Computed values

We ran r2SCAN shifted to the HSE06 gap on Cu2HfTeSe2 (space group #12) and found that its refractive index n at 19° from [100] (λ = 589 nm) is 3.68, its RI at 589 nm (along b) is 3.74 and its 589 nm refractive index for polarization 12° off the c-axis is 4.22.